DD-r2SCAN run on wurtzite gallium(III) nitride, pair made of sulfur on the nitrogen site and fluorine on the nitrogen site, net spin 0 μB at charge +3 and 1 μB at charge +2, in a metastable form at charge +3 (remark: one charge is never the lowest (negative U); the pair isn't bound at some charges; one vibration describes it poorly; from an extrapolated curve; such barriers missed their lab check, and real ones can be far lower) finished: classical electron trapping barrier from configuration-coordinate potential energy curves, defect charge +3 before capture = 0.00 eV, Marcus-theory energy barrier to electron capture, initial charge +3 = 0.00 eV, Marcus activation energy for hole capture by the defect in charge state +2 = 0.12 eV
DD-r2SCAN run on monoclinic gallia, iridium on the gallium site, on the Ga site with 6 O neighbours at a mean 2.00 Å, net spin 2 μB at charge +2 and 1 μB at charge +1 (remark: the host also self-traps holes; such barriers missed their lab check, and real ones can be far lower) finished: classical barrier for hole capture at charge state +1 (configuration-coordinate diagram) = 0.21 eV, Marcus activation energy for hole capture by the defect in charge state +1 = 0.20 eV
HSE06 run on cubic Y2O3 (space group Ia-3), Sc on Y's site, on the Y site with 6 O neighbours at a mean 2.28 Å, net spin 1 μB at charge +1 and 0 μB at charge 0 (remark: the host also self-traps holes; from an extrapolated curve; such barriers missed their lab check, and real ones can be far lower) finished: classical barrier for hole capture at charge state 0 (configuration-coordinate diagram) = 0.15 eV, Marcus activation energy for hole capture by the defect in charge state 0 = 0.17 eV
r²SCAN run on β-trisilicon tetranitride, pair made of a silicon-on-nitrogen antisite defect and boron on the silicon site, on the N site with 3 Si neighbours at a mean 1.73 Å, net spin 0 μB at charge 0 and 1 μB at charge -1 (remark: the same atoms are lower as another defect; one charge is never the lowest (negative U); such barriers missed their lab check, and real ones can be far lower) finished: classical electron trapping barrier from configuration-coordinate potential energy curves, defect charge 0 before capture = 0.00 eV, Marcus-theory energy barrier to electron capture, initial charge 0 = 0.01 eV